First-principles data

hexagonal ordered W0.25Mo0.75N (P-6m2), (11-20) facet, 4.3 Å film by PET-OMat-S (machine-learned potential) → surface energy per unit area 2.23 J/m²
orthorhombic InS (Pnnm), (010) surface, 5.3 Å film by LDA (remark: doubtful: it includes the strain energy of another functional's geometry) → surface energy per unit area 0.72 J/m²
CeO2 (I41/amd), (100) surface, 6.4 Å film by revPBE+D3(BJ) (remark: doubtful: it includes the strain energy of another functional's geometry) → surface energy per unit area 0.80 J/m²; vs measured: CeO2 (Fm-3m): mean surface energy 0.86 J/m² (surface enthalpy, hydrated surface, averaged over facets, calorimetry on nanoparticles)
InZr2C MAX phase, (11-20) facet, 5.0 Å film by LDA (remark: doubtful: it includes the strain energy of another functional's geometry) → surface energy per unit area 2.24 J/m²
full-Heusler GaMnCo2, (110) facet, 8.1 Å film by PBE → surface energy per unit area 2.09 J/m²
NiCu3 (R-3m), (11-20) surface, 6.2 Å film by MEAM (force field) → surface energy per unit area 1.53 J/m²
Th2Al (I4/mcm), (101) surface, 6.7 Å film by r2SCAN+SOC (remark: doubtful: it includes the strain energy of another functional's geometry) → surface energy per unit area 1.33 J/m²
hexagonal TiN (P6_3/mmc), (10-10) facet, 7.6 Å film by PBEsol → surface energy per unit area 2.48 J/m²
face-centered cubic Au, (001) facet, 16.3 Å film by PBEsol → surface energy per unit area 1.19 J/m²; vs measured: Au (fcc, Fm-3m): mean surface energy 1.4 J/m²
V2TaMoC4 (C2/m), (010) surface, 7.5 Å film by vdW-DF-cx (remark: doubtful: it includes the strain energy of another functional's geometry) → surface energy per unit area 3.53 J/m²
CuPt-ordered Ga0.5In0.5As, (11-20) facet, 4.2 Å film by optB88-vdW (remark: doubtful: it includes the strain energy of another functional's geometry) → surface energy per unit area 0.51 J/m²
orthorhombic Co3B (Pnma), (001) facet, 6.5 Å film by r2SCAN+rVV10 (remark: doubtful: it includes the strain energy of another functional's geometry) → surface energy per unit area 3.05 J/m²
rhombohedral PdFe (R-3m), (10-10) facet, 6.3 Å film by MEAM (force field) → surface energy per unit area 1.95 J/m²
tetragonal PtO, (101) facet, 5.3 Å film by PET-OMat-S (machine-learned potential) → surface energy per unit area 0.68 J/m²
hexagonal close-packed Ag, (11-20) facet, 7.2 Å film by PBEsol → surface energy per unit area 1.17 J/m²; vs measured: Ag (Fm-3m): mean surface energy 1.13 J/m² (solid-vapor interface)
β-AlNi, (110) facet, 6.1 Å film by EAM (force field) → surface energy per unit area 1.26 J/m²